hexagonal Hf4C2AsTe (No. 187), (11-20) facet, 6.9 Å thick layer by DFT (PBEsol) → density of states within about 0.2 eV of the Fermi level 0.476 states/eV per atom
monoclinic Ni2Pt3Co (No. 12) by DFT (PBEsol) → density of states within about 0.2 eV of the Fermi level 1.297 states/eV per atom, spin polarisation near the Fermi level -60.57 %, largest spin moment on one atom 1.873 μB
tetragonal PbTe2 (No. 140), (100) facet, 6.9 Å thick layer by DFT (PBEsol) → density of states within about 0.2 eV of the Fermi level 0.315 states/eV per atom
tetragonal Zn5Zr2Sc (No. 139), (100) facet, 6.6 Å thick layer by HISS → density of states within about 0.2 eV of the Fermi level 0.531 states/eV per atom
orthorhombic Ni3RhSi2 (No. 26), (010) facet, 13.8 Å thick layer by optPBE-vdW → density of states within about 0.2 eV of the Fermi level 0.320 states/eV per atom
orthorhombic CoMo5Ta6 (No. 71), (001) facet, 13.5 Å thick layer by hybrid DFT (HSE06) → density of states within about 0.2 eV of the Fermi level 0.554 states/eV per atom
CoIr4Ru4, (100) slab, with a thickness of about 8 Å, orientation given in the ordered crystal's own axes by DFT (LDA) → density of states within about 0.2 eV of the Fermi level 1.448 states/eV per atom, spin polarisation near the Fermi level -1.16 %, largest spin moment on one atom 0.108 μB
CoPdSi (P4/nmm) by hybrid DFT (HSE06) → density of states within about 0.2 eV of the Fermi level 0.358 states/eV per atom
monoclinic Zn2Ag6Au (No. 12), (001) facet, 9.5 Å thick layer by DFT (PBEsol) → density of states within about 0.2 eV of the Fermi level 0.273 states/eV per atom
tetragonal Al4CuRh5 (No. 123), (110) facet, 6.3 Å thick layer by DFT (r2SCAN) → density of states within about 0.2 eV of the Fermi level 0.632 states/eV per atom
W2Co (I4/mcm) by AM05 → density of states within about 0.2 eV of the Fermi level 0.849 states/eV per atom
hexagonal In3AgPt2Y3 (No. 189), (10-10) facet, 6.7 Å thick layer by DFT (LDA) → density of states within about 0.2 eV of the Fermi level 0.886 states/eV per atom
trigonal In2Ti6O (No. 164), (10-10) facet, 20.3 Å thick layer by hybrid DFT (HSE06) → density of states within about 0.2 eV of the Fermi level 0.595 states/eV per atom
orthorhombic Al2CuPd6 (No. 69), (100) facet, 8.0 Å thick layer by HSE12s → density of states within about 0.2 eV of the Fermi level 0.236 states/eV per atom
rhombohedral Ti4N3 (No. 166), (11-20) facet, 4.5 Å thick layer by DFT (r2SCAN) → density of states within about 0.2 eV of the Fermi level 0.632 states/eV per atom
rhombohedral Sn3Cu2Au (No. 148), (11-20) facet, 10.9 Å thick layer by hybrid DFT (HSE06) → density of states within about 0.2 eV of the Fermi level 0.322 states/eV per atom
tetragonal CuTi2H2 (No. 139), (100) facet, 9.3 Å thick layer by DFT (PBEsol) → density of states within about 0.2 eV of the Fermi level 0.693 states/eV per atom
rhombohedral Sn2AsTe (No. 160), (11-20) facet, 6.1 Å thick layer by DFT (PBEsol) → density of states within about 0.2 eV of the Fermi level 0.353 states/eV per atom
rhombohedral Ni3PtCo (No. 160), (11-20) facet, 3.9 Å thick layer by DFT (LDA) → density of states within about 0.2 eV of the Fermi level 1.687 states/eV per atom, spin polarisation near the Fermi level -74.11 %, largest spin moment on one atom 1.946 μB
orthorhombic In2Pd3Sb (No. 63), (100) facet, 12.2 Å thick layer by hybrid DFT (HSE06) → density of states within about 0.2 eV of the Fermi level 0.409 states/eV per atom
orthorhombic Al3Cu2CoZrHf2 (No. 38) by DFT (PBEsol) → density of states within about 0.2 eV of the Fermi level 0.724 states/eV per atom
hexagonal Hf6Sb2As (No. 189), (10-10) facet, 12.9 Å thick layer by vdW-DF (remark: doubtful: the cells may differ in a second way, such as a distortion that only some of them made, so their differences needn't come from the stated change) → density of states within about 0.2 eV of the Fermi level 0.655 states/eV per atom
L12 NiFe3, (111) facet, 8.0 Å thick layer by WC → density of states within about 0.2 eV of the Fermi level 1.342 states/eV per atom, spin polarisation near the Fermi level -10.00 %, largest spin moment on one atom 2.574 μB
rock-salt YSe (No. 225), (001) facet, 14.2 Å thick layer by DFT (PBEsol) → density of states within about 0.2 eV of the Fermi level 0.445 states/eV per atom
Ru2WTa3, (101) slab, ~9 Å thick ({310} of the parent cubic lattice), outermost Ru replaced by Pt by HSE03 → density of states within about 0.2 eV of the Fermi level 0.625 states/eV per atom
Ti3Cu2Ga (P4/mmm), (110) surface, 7.9 Å film by DFT (LDA) → density of states within about 0.2 eV of the Fermi level 1.324 states/eV per atom
monoclinic Sc3AsTe (No. 11), (100) facet, 12.8 Å thick layer by r2SCAN+SOC → density of states within about 0.2 eV of the Fermi level 0.916 states/eV per atom
tetragonal ordered Ba0.5Ca0.5 (No. 129) by DFT (LDA) → density of states within about 0.2 eV of the Fermi level 1.074 states/eV per atom, mean Fermi velocity 2.411 10⁵ m/s
Sm2BiO2 (I4/mmm) by DFT (PBEsol) → density of states within about 0.2 eV of the Fermi level 3.378 states/eV per atom, spin polarisation near the Fermi level 96.11 %, largest spin moment on one atom 5.053 μB
monoclinic Pt2GeSi2 (No. 11), (010) facet, 5.4 Å thick layer by DFT (PBEsol) → density of states within about 0.2 eV of the Fermi level 0.394 states/eV per atom
Nb5Pd2 (I4/mmm) by rev-vdW-DF2 → density of states within about 0.2 eV of the Fermi level 0.908 states/eV per atom
monoclinic Al2Au4Sr3 (No. 12), (010) facet, 9.1 Å thick layer by DFT (PBEsol) → density of states within about 0.2 eV of the Fermi level 0.575 states/eV per atom